We ran r2SCAN on B on Si's site with added H near the interface of amorphous SiO2 on amorphous InGaZnO4 (model 2) (3.0 Å into the amorphous SiO2 from interface 1) (remark: one site in one model; not checked against measurements) and found that its Eb(H) referenced to H interstitial 5.0 Å inside a-SiO2, bound > 0, EF = EV of a-InGaZnO4 is 1.76 eV.